[transition-state theory on HSE06-D3(BJ)//r2SCAN+rVV10] amorphous HfO2 with 6.7 OH per nm², reaction O-H* + HfCl4 → O-HfCl3* + HCl at a full inhibitor layer of phenylphosphonic acid (bound by PhPO3H2 + OH* → PC6H5O3* + H* + H2O; 3.3 per nm²), less one molecule per cell,, 1.19 nm² cell, gas at 10 Pa (remark: not checked against measurements; from a constrained structure, not a true saddle; one patch of a glass that a learned potential made; the true top may be higher; with estimated vibrations): log10 of the net rate per site in s⁻¹, ignoring competing reactions (150 °C) = -1.8, log10 of the net rate per site in s⁻¹, ignoring competing reactions (250 °C) = 0.9, log10 of the net rate per site in s⁻¹, ignoring competing reactions (350 °C) = 2.0